Calculated properties

Crystal, Space group, Functional, Remark, Result
BaSrLa2F10, C2, WC, -, calculated electronic band gap 6.73 eV
GeN2Si, "Pmn2_1, orthorhombic", r²SCAN, -, average bond length from Ge to its 3 closest atoms 1.862 Å
Al5CuY3, "P-62m, hexagonal", GGA-PBEsol, -, room-temperature resistivity 38.1 μΩ-cm
Fe4Si3Ti, "P4/mmm, tetragonal", LDA, -, N(E) within ~0.2 eV of EF 0.248 states/eV per atom
BaBi10Sr, "C2/m, monoclinic", GGA-PBEsol, -, formation energy from the elements -0.31 eV per atom
Li5OP, "P4/mmm, tetragonal", MACE-MPA-0 (machine-learned potential), doubtful: the cell is unstable against strain in DFT, C11 83.53 GPa; C12 40.41 GPa; C13 41.81 GPa; C33 104.8 GPa; C44 -30.45 GPa
Al4CuTa, "P4/mmm, tetragonal", HSE, -, calculated electronic band gap 0.00 eV
Hg3S4Zn, "R3m, rhombohedral", GGA-PBEsol, -, formation energy from the elements -0.33 eV per atom
Pt2NiAl3, R3m, r²SCAN, -, softest optical mode frequency at q = 0 (negative if unstable) 72.44 cm⁻¹
C3Mo2Nb3Ti, "R3, rhombohedral", HSE12, -, N(E) within ~0.2 eV of EF 0.320 states/eV per atom
Co4GaInY4, "C2/m, monoclinic", r²SCAN, -, D_calc 6.627 g cm⁻³; average nearest-neighbor distance 2.600 Å; a 9.544 Å; lattice parameter b 5.358 Å; c 8.498 Å; conventional-cell β 116.5 deg
CdK2STe3Th, "Pm, monoclinic", r2SCAN+D4, -, reciprocal of the direction-averaged inverse hole effective mass 0.656 m0